Calculated properties

Tl2TiO3 [Pnma, No. 62] was studied in DFT (r2SCAN), where its maximum phonon frequency equals 790 cm⁻¹, its mean vibrational frequency equals 265 cm⁻¹, its T_D derived from the average phonon frequency equals 508 K, its maximum phonon gap equals 41 cm⁻¹, its energy of zero-point lattice vibrations equals 49.2 meV per atom and its mass-specific isochoric heat capacity at 298 K equals 0.248 kJ/(kg K).
Within DFT (r2SCAN), wurtzite LiCl is found to have a maximum phonon frequency of 445 cm⁻¹, a zone-center wavenumber ν_LO of the highest longitudinal mode of 445 cm⁻¹, a mean vibrational frequency of 232 cm⁻¹, a T_D derived from the average phonon frequency of 444 K, a maximum phonon gap of 120 cm⁻¹ and an energy of zero-point lattice vibrations of 43.1 meV per atom. Measurements on LiCl (Fm-3m) find a zone-centre LO phonon of 398 cm⁻¹ (derived from TO frequency and measured dielectric constants, Lyddane-Sachs-Teller relation) and a Debye temperature of 420 K (from measurements near half the Debye temperature).
RuAsTe [P21/c, No. 14] was studied in DFT (r2SCAN), where its maximum phonon frequency equals 287 cm⁻¹, its zone-center wavenumber ν_LO of the highest longitudinal mode equals 287 cm⁻¹, its mean vibrational frequency equals 183 cm⁻¹, its T_D derived from the average phonon frequency equals 352 K, its maximum phonon gap equals 0 cm⁻¹ and its energy of zero-point lattice vibrations equals 34.1 meV per atom.
RbMgP [P4/nmm, No. 129] was studied in r²SCAN+rVV10, where its maximum phonon frequency equals 361 cm⁻¹, its zone-center wavenumber ν_LO of the highest longitudinal mode equals 361 cm⁻¹, its mean vibrational frequency equals 182 cm⁻¹, its T_D derived from the average phonon frequency equals 349 K, its maximum phonon gap equals 0 cm⁻¹ and its energy of zero-point lattice vibrations equals 33.8 meV per atom.